Computed values

CrTi4Ge3 [I4/mcm, tetragonal] by DFT-HSE06 → calculated band gap 0.00 eV
AgAu2(100) slab [Pnma, orthorhombic], 8.7-Å-thick slab by DFT-HSE06 → calculated band gap 0.00 eV
In2Ag3Au4(001) slab [C2/m, monoclinic], 8.4-Å-thick slab by DFT (LDA) → calculated band gap 0.00 eV
BeCsF3(100) slab [P212121, orthorhombic], 9.6-Å-thick slab by HISS+SOC → calculated band gap 8.73 eV
iridium(IV) oxide, (100) film, film thickness ~9 Å by DFT (LDA) → calculated band gap 0.00 eV
NbCrSrBaO6 [F-43m, cubic] by DFT-r2SCAN (remark: not the ground state) → calculated band gap 1.72 eV
Sn4In2PdSr2(101) slab [I4/mmm, tetragonal], 17.0-Å-thick slab by r²SCAN+D3(BJ)-ATM → calculated band gap 0.00 eV
Zn2PdMg4(0001) slab [R-3m, rhombohedral], 21.6-Å-thick slab by DFT-HSE06 → calculated band gap 0.00 eV
InGaP2 [R-3m], (11-20) surface, 6.0 Å film by HISS+SOC → calculated band gap 0.72 eV [measured: bulk Ga0.5In0.5P (alloy, F-43m): band gap = 1.98 eV]
AlRu3Ti2 [P4/mmm, tetragonal] by DFT (LDA) → calculated band gap 0.00 eV
TaS5 [P21/m], sheet, 2 layers by r²SCAN+D3(BJ) → calculated band gap 0.00 eV
InAg2Zr(110) slab [Fm-3m, cubic], 4.7-Å-thick slab by rev-vdW-DF2 → calculated band gap 0.00 eV